compound & symmetry & case & functional & remark & result \\
\hline
InAlP2 (P-4m2) with Ge on 12.5% of the Al sites (1.4×10²¹ cm⁻³) & - & ordered alloy, periodic array of neutral dopants, at the undoped r2SCAN lattice, no spin-orbit coupling & HSE06 on r2SCAN geometries & not checked against measurements & shift of the valence band maximum on doping, referenced to the host atomic cores -0.028 eV; retained spectral weight at the valence band maximum (VBM) 99 %; germanium character of the valence band edge 0.8 %; minority-minus-majority spin splitting of the valence band maximum (VBM) 0.034 eV; EC(doped) − EC(undoped) with the host cores aligned -0.037 eV; band-unfolding weight of the CBM state 99 % \\
SiH(CH3)2(N(CH3)2) + BH3 → SiH2(CH3)(N(CH3)2) + BH2CH3 (gas phase, ligand exchange) & - & - & transition-state theory with Eckart tunneling on r2SCAN-D4//ωB97X-D3(BJ) & not checked against measurements; the pair may be trapped as a complex & log₁₀[k∞(100 °C)/(cm³ molec⁻¹ s⁻¹)] -18.2; log₁₀[k∞(200 °C)/(cm³ molec⁻¹ s⁻¹)] -17.4; log₁₀[k∞(300 °C)/(cm³ molec⁻¹ s⁻¹)] -16.9; log₁₀[k∞(400 °C)/(cm³ molec⁻¹ s⁻¹)] -16.4 \\
tetragonal Al2SbAs & P-4m2 & S_Sb center, atomically ordered alloy, each species in equilibrium with its pure elemental phase & HSE & not checked against measurements & E_form (EF at midgap) -1.06 eV; favoured charge state with the Fermi energy at the middle of the band gap 1 e; defect formation energy at the valence band maximum (q = +1) -1.73 eV \\
alpha-quartz SiO2 & P3_221 & (Al_Si + Na_i) complex, charge -1, spin 1/2, about C1 symmetry, nucleus: Na with 6 O at 2.19 to 2.43 Å, part of the defect, 2.7 Å from the atom with the most spin & r2SCAN on HSE06 geometries & this charge is never the stable one & e²qQ/h for ²³Na -3.95 MHz; Voronoi atomic spin population ρ 0.004 electrons \\
N2H4* → NH2NH* + H* on Cp-precovered Ir(111) (1.9 Cp/nm²) & - & simulation cell of 1.61 nm² in the surface plane & optB88-vdW//rev-vdW-DF2 & the same calculation in rev-vdW-DF2 missed its lab check on clean surfaces' barriers; the layer has a lower arrangement that the search missed; the clean surface's cell may differ in width & change in apparent activation energy relative to the clean surface, both measured from the gas phase 0.43 eV \\
the gas-phase dissociation TiCl4(thf)⁻ → TiCl3(thf) + Cl⁻ & - & thf: tetrahydrofuran & ωB97M-V//ωB97X-D3(BJ) & not checked against measurements; far from the other functionals & dissociation energy at 0 K 2.13 eV \\
β-Ga2O3 & - & (Fe_Ga + Li_Ga) complex, charge -2, spin 5/2, on the Ga site with 6 O at a mean 2.00 Å and the Ga site with 6 O at a mean 2.00 Å, about C1 symmetry, nucleus: Fe with 6 O at 1.86 to 2.24 Å, part of the defect and with the most spin & r2SCAN on HSE06 geometries & transition-metal guests' couplings missed their lab check; the orbital term is left out, and may be large & isotropic ⁵⁷Fe hyperfine coupling constant A_iso -16.6 MHz; ⁵⁷Fe dipolar hyperfine parameter A_dip (A∥ = A_iso + 2A_dip) 0.13 MHz \\
gas-phase dissociation Ti(NMe2)3(O2CH)⁻ → Ti(NMe2)3 + O2CH⁻ & - & - & ωB97M-V//ωB97X-D3(BJ) & not checked against measurements & dissociation energy at 0 K 2.39 eV \\
gallium zinc oxide (amorphous, 1 Ga per 2 Zn) & - & O atom (bonded to 1 Ga and 2 Zn; 3.18 Å from the defect) at interstitial H (charge +1; as a hydroxyl; nearest metals Zn at 2.3 Å, Zn at 2.5 Å, Ga at 2.6 Å, Zn at 2.8 Å and Zn at 2.9 Å) & HSE06 on r2SCAN geometries & such values missed their lab check; a learned potential made the glass & ¹⁷O QCC (C_Q) 5.07 MHz \\
Ge(001)-(2×1):H surface, apart from the reacting sites & - & reaction SbH3(g) → SbH2* + H* (dissociative adsorption; SbH2 goes to the Sn atom and H to the Ge atom) at the two atoms of one dimer (bare Ge and bare Sn), 2.56 nm² slab cell & r2SCAN+rVV10 & not checked against measurements; one fragment hasn't reached its own site; other bonds change too & reaction energy relative to the separated reactants -1.59 eV \\
reaction Ti(N(CH3)2)3(Cp)* → Ti(cyclo[CCHCHCHCH])(N(CH3)2)3* + H* on Si-terminated C54-TiSi2(111) precovered with 8.8 Cl per nm² & - & simulation cell of 1.82 nm² in the surface plane & rev-vdW-DF2 & this method missed its lab check on clean surfaces' barriers; the surface itself rearranges; the layer rearranges into a lower form than its reference; an adsorbed state may be short-lived; counts from the reactant's rearranged layer; the top may be too high, as its layer is in a higher form than the reactant's; may include a further rebuilding of the surface & activation energy (Ea) relative to the adsorbed reactant state 2.97 eV \\
gaseous Zr(OMe)4(PH3)⁻ & - & doublet, anion of: tetramethoxo(phosphine)zirconium & ωB97X-D3(BJ) & the ion is at best metastable & maximum Hirshfeld spin population on a single methoxide ligand 0.04; Hirshfeld spin population of the coordinated phosphine 0.48 \\
the gas-phase protolysis Sc(CH3O)Br2 + CH3OH → Sc(CH3O)2Br + HBr & - & - & ωB97X-D3(BJ) & - & Sc–Br interatomic distance for the bond that reacts in the first reactant 2.45 angstrom; first-reactant Mayer bond order for the Sc–Br bond that undergoes reaction 1.01; Sc partial charge in the first reactant (Hirshfeld scheme) 0.68 e; length of the reacting H–O bond in the second reactant 0.96 angstrom; Mayer bond order of the second reactant's reacting hydrogen–oxygen bond 0.98 \\
otherwise bare InN(10-10) & - & reaction GaCl2* → GaCl* + Cl* (decomposition of an adsorbed fragment; the group's Cl moves to a surface In atom that is three or more bonds from its site, and its Ga atom bonds to a surface N atom that is two bonds from its site) at two bonded surface atoms (In-H and N-GaCl2), 1.61 nm² slab cell & transition-state theory on RPBE//r2SCAN+rVV10 & r2SCAN+rVV10 missed its lab check on barriers; the surface rearranged as it relaxed & lg(k/s⁻¹), path start → TS, at 400 °C 11.7; lg(k/s⁻¹), path start → TS, at 550 °C 11.9; lg(k/s⁻¹), path start → TS, at 700 °C 12.1 \\
pristine W(110) & - & N atom (in C8H24N4Ta; bonded to 2 C and Ta, and to W of the surface; one of 3 alike) of reacted Ta(NMe2)5 (split into C8H24N4Ta (on W) and C2H6N (on W)), coverage = 0.88/nm2 & PBEsol ΔSCF on r2SCAN+rVV10 geometries & not checked against measurements; other products may be lower & core-level N 1s binding-energy shift (relative to N bonded to 2 C and Ta in gaseous Ta(NMe2)5, a mean over 5 such atoms, after adding the adsorbate-free surface's work function) 0.64 eV \\
(V_N + 2F) defect near the interface of Si3N4 on the polar surfaces of GaN & - & at a depth of 1.4 Å in GaN, measured from interface 1 between its Ga face (0001) and Si3N4 & HISS & one site in one model; the defect moves or rebonds away from this site; the same calculation in HSE06 missed its lab check & ε(+1/-1) − E_VBM, GaN 3.57 eV \\